Computed values

PBEsol predicts that LaCeSb₂Te₂ (P4mm, No. 99) has a net spin moment of 0.1 μ_B/atom.
r²SCAN predicts that W₂VAgO₈ (C2/c, No. 15) has a net spin moment of 0.2 μ_B/atom.
PBE gives PdCoFe₂ (Cmmm, No. 65) a net spin moment of 1.9 μ_B/atom.
r²SCAN predicts that T′-phase neodymium copper oxide (under biaxial strain of -3% in the (001) plane) has a net spin moment of 0.8 μ_B/atom.
revPBE+U gives DyRh3C (Pm-3m) a net spin moment of 1.0 μ_B/atom.
AM05 gives NaTiNBr (R3m) (+3% biaxial strain in the (0001) plane, other dimensions held) a net spin moment of 0.2 μ_B/atom.
LDA gives a 2D slab of NbVS₄ (uniaxially strained by -2% along a shortest lattice vector) a net spin moment of 0.0 μ_B/atom.
PBEsol gives fcc nickel a net spin moment of 0.6 μ_B/atom. In the lab, Ni (Fm-3m) shows a saturation moment per atom of 0.604 μB (fcc).